Simulation summary

1. AA-stacked graphite (carbon): r²SCAN+rVV10 mean interband ε2 from 800 to 2500 nm 6.7
2. TiScP₂ (space group R-3m, no. 166): r²SCAN mean interband ε2 from 800 to 2500 nm 14